| formula | symmetry | system | method | remark | result |
|---|---|---|---|---|---|
| In3Al2N3P2(010) surface | #8 | 5.4 Å thick | optB88-vdW | - | electron affinity 4.48 eV |
| Pb2SnSSe2(100) surface | #44 | 4.2 Å thick | PBEsol | - | theoretical smallest direct gap 1.573 eV |
| rhombohedral In2O3 | - | Re replacing In, 1 of 16 replaced | PET-OMat-S (machine-learned potential) | - | substitution energy 2.25 eV |
| ordered Zr0.5Ti0.5Se1.5Te0.5 | #6 | neutral antisite Te on the Se sublattice (site 4 of 6), 24-atom supercell, referenced to the pure elements | PET-MAD-S 1.6 (machine-learned potential) | doubtful: it includes the strain energy of another functional's geometry | formation energy 0.80 eV |
| CaMnF6 | Fm-3m | Na substituting for Ca, 1 in 4 | LAK | - | net spin moment of the cell 11 μB; largest spin moment on one atom 2.800 μB |
| CaLa4Te5 | I4/m | neutral C interstitial, 30-atom cell, from the pure elements | HSE06 | doubtful: it includes the strain energy of another functional's geometry | formation energy 1.18 eV |
| TiMo | #59 | - | PET-OMat-S (machine-learned potential) | - | formation energy -0.08 eV per atom |
| Ta2Se | #129 | two-dimensional structure, 3-layer-thick film | HSE06+D3(BJ) | - | work function 3.59 eV |
| Sr2ZnS3 | #62 | Cd replacing Zn, 1 of 8 replaced | HSE06 | doubtful: it includes the strain energy of another functional's geometry | substitution energy 0.60 eV |
| Sr2FeAuO6 | #148 | - | MACE-MPA-0 (machine-learned potential) | not the ground state | shear modulus (Hill average) 30.81 GPa; Young's modulus (Hill average) 85.58 GPa; elastic constant C11 187.2 GPa; elastic constant C12 126.4 GPa; elastic constant C13 83.88 GPa; elastic constant C33 195.8 GPa |
| ordered In0.75Al0.25P | #121 | neutral vacancy on the In sublattice (site 2 of 2), 32-atom supercell | r2SCAN | doubtful | net spin moment of the cell 0.185 μB; largest spin moment on one atom 0.020 μB |
| YInSe3 | #160 | S replacing Se (next to 1 In), 1 of 21 replaced | rVV10 | - | substitution energy -0.52 eV |